DFT results

Calculations on BaHf2O5 (I4/mcm) with r²SCAN yield a high-frequency dielectric constant ε_∞ (r2SCAN) of 4.27.
Calculations on MgVO3 (P-1) with r2SCAN+rVV10 yield a magnetic moment per atom of 0.00 μB/atom.
Calculations on Ba2CrOsO6 (P-6m2) with r2SCAN+U yield a mass per unit volume of 7.53 g/cm^3 and a signed distance to the hull of all other phases (positive above) of 19 meV per atom.
With r²SCAN, we obtain for SrAlSbTe4 (Imma) a magnetic moment per atom of 0.00 μB/atom.
Calculations on LiLa2Mg (Fm-3m) with r²SCAN yield a mass per unit volume of 4.10 g/cm^3, a signed distance to the hull of all other phases (positive above) of 65 meV per atom, a cohesive energy E_c of 2.79 eV/atom and a total DOS at the Fermi energy of 1.13 per eV per atom.
Calculations on K3MnO3I (P63/m) with r2SCAN+rVV10 yield a calculated minimum direct band gap of 3.10 eV.
With HSE, we obtain for BiBrCl2 (P21/c) a calculated VBM–CBM gap of 3.76 eV.
Calculations on CaEu4Br4F6 (P-3m1) with r²SCAN (remark: the magnetic order is undecided) yield a max. atomic moment of 6.74 Bohr magnetons, a μ_0M of 0.93 T and a lowest energy among non-FM spin configurations, referenced to FM of 0.0 meV per magnetic atom.
With r2SCAN+rVV10, we obtain for EuIBr (P3m1) (remark: the magnetic order is undecided) a magnetic moment per atom of 2.33 μB/atom.
Calculations on Mo4As2Se11 (P3) with HSE yield a calculated minimum direct band gap of 1.93 eV.
With the Wannier-Mott model (on r2SCAN's masses and permittivity), we obtain for LiZn2InSe4 (I-4) a calculated exciton binding energy included in the optical gap of 0.04 eV.
Calculations on magnesium iodide (R-3m) with an optimally tuned hybrid (PBE-based, with a spin-orbit correction) yield a calculated E_g^dir − E_g (optimally tuned hybrid) of 0.48 eV.
With r2SCAN+rVV10, we obtain for dibarium nitride (R-3m) a formation enthalpy of -0.64 eV/atom.
With HSE, we obtain for MgBe4CdAs4 (P-3m1) a formation enthalpy of -0.28 eV/atom.
With GGA-PBE, we obtain for Sr3AsTe2 (P63/mcm) a formation enthalpy of -1.36 eV/atom.
Calculations on ZrSnTe (P4/nmm) with HSEsol yield a calculated VBM–CBM gap of 0.00 eV.
With PBE0, we obtain for boron phosphate (C2221) a calculated VBM–CBM gap of 9.69 eV.
With r²SCAN, we obtain for KPd2Ge2 (I4/mmm) a mass per unit volume of 6.43 g/cm^3, a cohesive energy E_c of 3.74 eV/atom and a total DOS at the Fermi energy of 0.435 per eV per atom.
Calculations on Sc6NiSi3 (Amm2) with r²SCAN yield a magnetic moment per atom of 0.09 μB/atom.
Calculations on SrPt2As2 (P21/c) with r²SCAN yield a mass per unit volume of 10.41 g/cm^3, a cohesive energy E_c of 4.63 eV/atom and a total DOS at the Fermi energy of 0.56 per eV per atom.
With r²SCAN, we obtain for CsAuTeO5 (C2/m) a mass per unit volume of 3.95 g/cm^3 and a cohesive energy E_c of 3.59 eV/atom.
Calculations on SrMn2O4 (I41/a) (temperature: 1600) with PET-OMat, by classical dynamics at 300 K yield a linear expansion coefficient α at 300 K from uMLIP molecular dynamics of 13.3 ppm/K.
With HSE, we obtain for LuYCl6 (R3) a calculated VBM–CBM gap of 6.13 eV.
Calculations on ordered Mg2.5Cd0.5Bi2 (R3m) with r²SCAN yield a mass per unit volume of 6.12 g/cm^3, a cohesive energy E_c of 2.12 eV/atom and a total DOS at the Fermi energy of 0.091 per eV per atom.
Calculations on Ga2ZrO4 (P2/m) with r²SCAN yield a formation enthalpy of -2.55 eV/atom.
With r²SCAN, we obtain for V3W15P2 (I-4m2) (no spin) a formation enthalpy of -0.17 eV/atom.
Calculations on CsMnN2 (Fd-3m) with r²SCAN yield a mass per unit volume of 5.49 g/cm^3, a cohesive energy E_c of 3.70 eV/atom and a total DOS at the Fermi energy of 0.45 per eV per atom.
Calculations on SrCaPb (Pnma) with r2SCAN+rVV10 yield a bulk modulus K of 31 GPa.
With r²SCAN, we obtain for NaCu3O4 (Pm-3n) a formation enthalpy of -0.93 eV/atom.
Calculations on LaZnNTe (Pna21) (gap: HSE06, wavelength: 589, thickness: 500) with r2SCAN with independent particles and HSE06's gap, where absorption reaches 1 per μm (remark: by direct transitions alone, 0.35 eV above the indirect gap) yield a photon energy at α = 1 × 10⁴ cm⁻¹ of 2.38 eV.
With r2SCAN+U, we obtain for RbFeSiO4 (Pna21) a lowest energy among non-FM spin configurations, referenced to FM of -11 meV per magnetic atom.
Calculations on Na3Mn2NiAs3 (P4/nmm) with r²SCAN yield a max. atomic moment of 3.94 Bohr magnetons, a μ_0M of 0.00 T, a magnitude of the spin polarization at the Fermi level of 0.0 % and a lowest energy among non-FM spin configurations, referenced to FM of -468 meV per magnetic atom.